Crystal; Symmetry; System; Functional; Remark; Result
RhMgN; #131; -; PBEsol; -; density of states within about 0.4 eV of the Fermi level 0.364 states/eV per atom
Nb₂TaSiC₄; #156; at a pressure of 4.5 GPa; TPSS; -; density of states within about 0.2 eV of the Fermi level 0.425 states/eV per atom
YGa2AlN4; Pmm2; -; HISS; -; volume 12.3 Å³/atom
In₃Sc₂YS₆; #12; -; PBEsol; -; "transverse speed of sound in a polycrystal 2.595 km/s; elastic Debye temperature 304.1 K"
AlIn₂; #12; -; PET-OMAD-S (machine-learned potential); -; volume 22.8 Å³/atom
Ca2AlBiO6; I4/m; -; PBEsol; -; calculated smallest direct gap 1.432 eV
AlV₅; #65; constrained to the Nb₅Al lattice; r2SCAN; -; "mean distance to the nearest neighbour 2.742 Å; mean distance from the V site to its first shell of neighbours 2.993 Å"
YScF6; Fm-3m; -; mBEEF; -; formation energy -4.34 eV/atom
Zn₂CdSe₃; #157; -; OFR2; doubtful: it includes the strain energy of another functional's geometry; formation energy -0.71 eV/atom
BaCa; P63/mmc; -; PBEsol; -; calculated band gap 0.00 eV
LaMgGe₂; #123; constrained to the MgLaSn₂ lattice; SCAN; -; "density of states within about 0.2 eV of the Fermi level 0.520 states/eV per atom; mean Fermi velocity 7.130 10⁵ m/s"
ScCu4Zn; F-43m; -; r2SCAN; -; density of states within about 0.2 eV of the Fermi level 0.473 states/eV per atom
PdPtFeTa; #119; -; HSEsol; -; net magnetic moment 0.54 μB/atom
Sr₉PN₅; #8; -; PET-OMat-S (machine-learned potential); -; formation energy -0.58 eV/atom
Au₄K₄Se₃S; #6; -; r²SCAN+SOC; -; volume 32.4 Å³/atom
Ga5NAs4; R3m; -; AM05; -; density of states within about 0.2 eV of the Fermi level 0.068 states/eV per atom
Mo₆VTi; #123; -; LDA (VWN); -; density of states within about 0.2 eV of the Fermi level 0.607 states/eV per atom
Sc₄Sb₃Se; #221; -; SevenNet-l3i5 (machine-learned potential); -; "shear modulus (Hill average) 31.69 GPa; Young's modulus (Hill average) 81.41 GPa; elastic constant C11 140.3 GPa; elastic constant C12 24.22 GPa; elastic constant C44 20.63 GPa; Poisson's ratio (Hill average) 0.284"
CdIr2Sn2; P-3m1; -; HSE06; -; density of states within about 0.2 eV of the Fermi level 0.304 states/eV per atom
Cs2Na2HgSb2; R-3m; -; PBEsol; without LO-TO splitting; highest zone-center phonon frequency 195 cm-1
NiNb₅; #123; -; AM05; -; lowest optical phonon at the zone centre (negative if imaginary) 71.43 cm⁻¹
In4AsSb3; Pmm2; +2% biaxial strain in the (001) plane, other dimensions held; PBE0; -; calculated band gap 0.54 eV
MgTiAuPt; F-43m; -; r2SCAN; -; "density 11.79 g/cm³; mean distance to the nearest neighbour 2.769 Å; lattice constant a 6.396 Å; mean distance from the Au site to its 12 nearest neighbours 2.912 Å"
TiHf₃C₂Si₂; #156; -; PBEsol; -; volume 14.5 Å³/atom
Zn₃CdSe₃Te; #25; -1.2% uniaxial strain parallel to [010]; HSE06; -; "calculated smallest direct gap 1.679 eV; energy relative to the unstrained cell 0.786 meV/atom; uniaxial stress, positive in tension -0.810 GPa"
HgCuZr₂; #123; -; MN12-SX; -; "density of states within about 0.2 eV of the Fermi level 0.662 states/eV per atom; mean Fermi velocity 6.021 10⁵ m/s"
YLiS₂; #141; -; PBEsol; -; volume 19.8 Å³/atom
RbCsC₂N₂; #25; -; N12; -; volume 29.2 Å³/atom
InSn; P63/mmc; -; LDA (VWN); -; density of states within about 0.2 eV of the Fermi level 0.522 states/eV per atom
AlZnPd₃Ca; #10; constrained to the CaNi₃ZnAl lattice; r2SCAN; -; "mean distance to the nearest neighbour 2.473 Å; mean distance from the Pd site to its first shell of neighbours 2.664 Å"
WYMgSrO₆; #8; -; LDA; doubtful: it includes the strain energy of another functional's geometry; formation energy -3.05 eV/atom
Hf4PdHg; P4/mmm; -; r2SCAN; -; density of states within about 0.2 eV of the Fermi level 0.609 states/eV per atom